With PBE+U, we obtain for Rb₂V₄O₇ (#162) a lattice constant a of 5.369 Å and a lattice constant c of 7.169 Å.